DFT results

compound  symmetry  case  method  remark  result
ZnTe  F-43m  N on Te's site, in its lowest form at each charge  DFT-HSE06  not checked against measurements  change in formation energy at a hydrostatic volume change of -1.5% (charge -1, Fermi level at the valence band top) -228 meV; change in formation energy at a hydrostatic volume change of +1.5% (charge -1, Fermi level at the valence band top) 217 meV; change in formation energy at -2% biaxial strain in the (001) plane (charge -1, Fermi level at the valence band top) -348 meV; change in formation energy at +2% biaxial strain in the (001) plane (charge -1, Fermi level at the valence band top) 165 meV; change in formation energy at -1% strain under uniaxial stress along [110] (charge -1, Fermi level at the valence band top) -117 meV; change in formation energy at +1% strain under uniaxial stress along [110] (charge -1, Fermi level at the valence band top) 41 meV
C-type Sc2O3  -  vacancy-zirconium pair (v_Sc–Zr_Sc), lowest-energy structure taken separately for each charge  DFT-HSE06  not checked against measurements  change in formation energy at a hydrostatic volume change of -1.5% (charge -2, Fermi level at the valence band top) 153 meV; change in formation energy at a hydrostatic volume change of +1.5% (charge -2, Fermi level at the valence band top) -162 meV; change in formation energy at -2% biaxial strain in the (001) plane in the most favourable orientation (charge -2, Fermi level at the valence band top) 30 meV; change in formation energy at +2% biaxial strain in the (001) plane in the most favourable orientation (charge -2, Fermi level at the valence band top) -478 meV; change in formation energy at -1% strain under uniaxial stress along [110] in the most favourable orientation (charge -2, Fermi level at the valence band top) -30 meV; change in formation energy at +1% strain under uniaxial stress along [110] in the most favourable orientation (charge -2, Fermi level at the valence band top) -120 meV
monoclinic ZrO2  #14  scandium dopant on a zirconium site, lowest-energy structure taken separately for each charge  DFT-HSE06  not checked against measurements  change in formation energy at a hydrostatic volume change of -1.5% (charge -1, Fermi level at the valence band top) 6 meV; change in formation energy at a hydrostatic volume change of +1.5% (charge -1, Fermi level at the valence band top) 9 meV; change in formation energy at -2% biaxial strain in the (001) plane (charge -1, Fermi level at the valence band top) 107 meV; change in formation energy at +2% biaxial strain in the (001) plane (charge -1, Fermi level at the valence band top) -54 meV; change in formation energy at -1% strain under uniaxial stress along [100] (charge -1, Fermi level at the valence band top) 37 meV; change in formation energy at +1% strain under uniaxial stress along [100] (charge -1, Fermi level at the valence band top) -35 meV
cubic GaP  -  vacancy-magnesium pair (v_P–Mg_Ga), lowest-energy structure taken separately for each charge  DFT-HSE06  not checked against measurements  change in formation energy at a hydrostatic volume change of -1.5% (charge -1, Fermi level at the valence band top) -109 meV; change in formation energy at a hydrostatic volume change of +1.5% (charge -1, Fermi level at the valence band top) 87 meV; change in formation energy at -2% biaxial strain in the (001) plane in the most favourable orientation (charge -1, Fermi level at the valence band top) -461 meV; change in formation energy at +2% biaxial strain in the (001) plane in the most favourable orientation (charge -1, Fermi level at the valence band top) -109 meV; change in formation energy at -1% strain under uniaxial stress along [110] in the most favourable orientation (charge -1, Fermi level at the valence band top) -166 meV; change in formation energy at +1% strain under uniaxial stress along [110] in the most favourable orientation (charge -1, Fermi level at the valence band top) -53 meV
sinoite (Si2N2O)  -  vacancy-aluminum pair (v_O–Al_Si), lowest-energy structure taken separately for each charge  DFT-HSE06  not checked against measurements  change in formation energy at a hydrostatic volume change of -1.5% (charge +1, Fermi level at the valence band top) 107 meV; change in formation energy at a hydrostatic volume change of +1.5% (charge +1, Fermi level at the valence band top) -134 meV; change in formation energy at -2% biaxial strain in the (001) plane (charge +1, Fermi level at the valence band top) 33 meV; change in formation energy at +2% biaxial strain in the (001) plane (charge +1, Fermi level at the valence band top) -318 meV; change in formation energy at -1% strain under uniaxial stress along [100] (charge +1, Fermi level at the valence band top) -64 meV; change in formation energy at +1% strain under uniaxial stress along [100] (charge +1, Fermi level at the valence band top) 41 meV
diamond-cubic Ge  Fd-3m  interstitial vanadium (V, which isn't a vacancy), in its lowest form at each charge  DFT-HSE06  a doubtful electronic state  change in formation energy at a hydrostatic volume change of -1.5% (charge +1, Fermi level at the valence band top) 84 meV; change in formation energy at a hydrostatic volume change of +1.5% (charge +1, Fermi level at the valence band top) -80 meV; change in formation energy at -2% biaxial strain in the (001) plane in the most favourable orientation (charge +1, Fermi level at the valence band top) 209 meV; change in formation energy at +2% biaxial strain in the (001) plane in the most favourable orientation (charge +1, Fermi level at the valence band top) 11 meV; change in formation energy at -1% strain under uniaxial stress along [110] in the most favourable orientation (charge +1, Fermi level at the valence band top) 96 meV; change in formation energy at +1% strain under uniaxial stress along [110] in the most favourable orientation (charge +1, Fermi level at the valence band top) 1 meV
w-AlN  -  vacancy-zinc pair (v_Al–Zn_Al), lowest-energy structure taken separately for each charge  DFT-HSE06  the pair may not be bound; not checked against measurements  change in formation energy at a hydrostatic volume change of -1.5% (charge -2, Fermi level at the valence band top) 166 meV; change in formation energy at a hydrostatic volume change of +1.5% (charge -2, Fermi level at the valence band top) -182 meV; change in formation energy at -2% biaxial strain in the (001) plane (charge -2, Fermi level at the valence band top) 719 meV; change in formation energy at +2% biaxial strain in the (001) plane (charge -2, Fermi level at the valence band top) -873 meV; change in formation energy at -1% strain under uniaxial stress along [100] in the most favourable orientation (charge -2, Fermi level at the valence band top) 131 meV; change in formation energy at +1% strain under uniaxial stress along [100] in the most favourable orientation (charge -2, Fermi level at the valence band top) -175 meV
monoclinic HfO2  P21/c  La on Hf's site next to Ta on Hf's site, in its lowest form at each charge  DFT-HSE06  the supercell may bias an open shell's anisotropy; not checked against measurements  change in formation energy at a hydrostatic volume change of -1.5% (charge -1, Fermi level at the valence band top) 233 meV; change in formation energy at a hydrostatic volume change of +1.5% (charge -1, Fermi level at the valence band top) -234 meV; change in formation energy at -2% biaxial strain in the (001) plane (charge -1, Fermi level at the valence band top) 499 meV; change in formation energy at +2% biaxial strain in the (001) plane (charge -1, Fermi level at the valence band top) -480 meV; change in formation energy at -1% strain under uniaxial stress along [100] (charge -1, Fermi level at the valence band top) 111 meV; change in formation energy at +1% strain under uniaxial stress along [100] (charge -1, Fermi level at the valence band top) -118 meV
HfZrO4  Pc  Ta on Hf's site next to interstitial O, an ordered alloy, in its lowest form at each charge  DFT-HSE06  not checked against measurements  change in formation energy at a hydrostatic volume change of -1.5% (charge -1, Fermi level at the valence band top) 35 meV; change in formation energy at a hydrostatic volume change of +1.5% (charge -1, Fermi level at the valence band top) -44 meV; change in formation energy at +2% biaxial strain in the (001) plane (charge -1, Fermi level at the valence band top) 70 meV; change in formation energy at -1% strain under uniaxial stress along [100] (charge -1, Fermi level at the valence band top) -54 meV; change in formation energy at +1% strain under uniaxial stress along [100] (charge -1, Fermi level at the valence band top) 37 meV
zinc-blende InP  F-43m  Se on P's site next to a vacancy of In, in its lowest form at each charge  DFT-HSE06  -  change in formation energy at a hydrostatic volume change of -1.5% (charge -2, Fermi level at the valence band top) -110 meV; change in formation energy at a hydrostatic volume change of +1.5% (charge -2, Fermi level at the valence band top) 84 meV; change in formation energy at -2% biaxial strain in the (001) plane in the most favourable orientation (charge -2, Fermi level at the valence band top) -310 meV; change in formation energy at +2% biaxial strain in the (001) plane in the most favourable orientation (charge -2, Fermi level at the valence band top) -174 meV; change in formation energy at -1% strain under uniaxial stress along [110] in the most favourable orientation (charge -2, Fermi level at the valence band top) -137 meV; change in formation energy at +1% strain under uniaxial stress along [110] in the most favourable orientation (charge -2, Fermi level at the valence band top) -40 meV
A-La2O3  -  strontium-fluorine pair (Sr_La–F_O), lowest-energy structure taken separately for each charge  DFT-HSE06  not checked against measurements  change in formation energy at a hydrostatic volume change of -1.5% (charge 0) 38 meV; change in formation energy at a hydrostatic volume change of +1.5% (charge 0) -46 meV; change in formation energy at -2% biaxial strain in the (001) plane (charge 0) 125 meV; change in formation energy at +2% biaxial strain in the (001) plane (charge 0) -154 meV; change in formation energy at -1% strain under uniaxial stress along [100] in the most favourable orientation (charge 0) 8 meV; change in formation energy at +1% strain under uniaxial stress along [100] in the most favourable orientation (charge 0) -21 meV
wurtzite GaN  -  hydrogen-scandium pair (H_i–Sc_Ga), lowest-energy structure taken separately for each charge  DFT-HSE06  not checked against measurements  change in formation energy at a hydrostatic volume change of -1.5% (charge +1, Fermi level at the valence band top) 159 meV; change in formation energy at a hydrostatic volume change of +1.5% (charge +1, Fermi level at the valence band top) -156 meV; change in formation energy at -2% biaxial strain in the (001) plane (charge +1, Fermi level at the valence band top) 407 meV; change in formation energy at +2% biaxial strain in the (001) plane (charge +1, Fermi level at the valence band top) -282 meV; change in formation energy at -1% strain under uniaxial stress along [100] in the most favourable orientation (charge +1, Fermi level at the valence band top) 97 meV; change in formation energy at +1% strain under uniaxial stress along [100] in the most favourable orientation (charge +1, Fermi level at the valence band top) -54 meV